TiWRu2 [P4/mmm] | DFT (PBE) | energy of formation -0.3 eV per atom
Al4Sb3As [P-43m] | SevenNet-0 (machine-learned potential) | energy of formation -0.3 eV per atom
TiTaC2 [P63mc] | DFT (PBE) | energy of formation -0.3 eV per atom
IrO2 [Pa-3] | optB88-vdW | energy of formation -1.1 eV per atom [lab value: IrO2 (TiO2 type, P42/mnm): formation enthalpy = -57.7 kcal/mol (298 K)]